Calculated properties

Co1 Ru1 Sc2 (Fm-3m, no. 225)
functional: PBEsol
heat of formation: -0.45 eV/atom

Cu2 Sb1 Sn1 (R-3m, no. 166)
functional: PBEsol
heat of formation: 0.16 eV/atom

Ge1 Li1 P1 (R3m, no. 160)
functional: r2SCAN+rVV10
heat of formation: -0.37 eV/atom

TaCo4Al5 (P4/mmm)
functional: LDA
remark: doubtful: it includes the strain energy of another functional's geometry
heat of formation: -0.56 eV/atom

Ga2 Mg2 O5 (R3m, no. 160)
functional: r2SCAN+D3(BJ)
heat of formation: -2.43 eV/atom

TaNb2N3 (P31m)
functional: HSE06
heat of formation: -0.80 eV/atom

Au1 Na1 O2 (Cmcm, no. 63)
functional: SevenNet-0 (machine-learned potential)
heat of formation: -0.77 eV/atom

Al2 Ni1 Pt1 (Cm, no. 8)
functional: MACE-MPA-0 (machine-learned potential)
heat of formation: -0.76 eV/atom

Al1 As4 Ga2 In1 (Amm2, no. 38)
functional: r2SCAN
heat of formation: -0.46 eV/atom

Cu1 In1 S1 Se1 (I2_12_12_1, no. 24)
functional: r2SCAN+D4
heat of formation: -0.62 eV/atom

AlInWO6 (P312)
functional: r2SCAN
heat of formation: -2.36 eV/atom

Ca1 Ni1 Si2 (R-3m, no. 166)
functional: r2SCAN
heat of formation: -0.60 eV/atom

Cr1 N1 Zr1 (P4/nmm, no. 129)
functional: LDA
heat of formation: -1.34 eV/atom

S2 Se1 Sr6 Te3 (C2, no. 5)
functional: PET-MAD-S 1.6 (machine-learned potential)
heat of formation: -2.23 eV/atom

YSc2InN4 (I4/mmm)
functional: PBEsol
heat of formation: -1.41 eV/atom

Al1 Cu1 Y1 Zn1 (R3m, no. 160)
functional: r2SCAN
heat of formation: -0.38 eV/atom

Al3NPAs (Imm2)
functional: PET-OMat-S (machine-learned potential)
heat of formation: -0.59 eV/atom

Ge2 Hf1 Pd1 (P4/mmm, no. 123)
functional: PBEsol
heat of formation: -0.52 eV/atom

Mg3 S1 Te2 (Imm2, no. 44)
functional: LDA
heat of formation: -1.04 eV/atom

LiAlI4 (I-4)
functional: r2SCAN
heat of formation: -1.17 eV/atom

IrGa2 (Immm)
functional: HSE06
heat of formation: -0.46 eV/atom

S2 Se4 Ti3 (P3m1, no. 156)
functional: MS0
remark: doubtful: it includes the strain energy of another functional's geometry
heat of formation: -1.27 eV/atom

C4 Ti1 W3 (Pmm2, no. 25)
functional: PET-OMat-S (machine-learned potential)
heat of formation: -0.21 eV/atom

K1 P3 Zn4 (R-3m, no. 166)
functional: TPSS
remark: doubtful: it includes the strain energy of another functional's geometry
heat of formation: -0.27 eV/atom